crystal  space group  functional  shear modulus (Hill average) [GPa]  Young's modulus (Hill average) [GPa]  elastic constant C11 [GPa]  elastic constant C12 [GPa]  elastic constant C44 [GPa]
cubic Cs2SrOsO6  #225  PBEsol  39.66  101.5  145.3  42.91  33.41